Simulation summary

Q: What does DFT-LDA give for KLi₅F₆ (#12) (remark: doubtful: it includes the strain energy of another functional's geometry)?
A: The mixing energy relative to KF and LiF in the Fm3̄m structure is 119.3 meV atom⁻¹.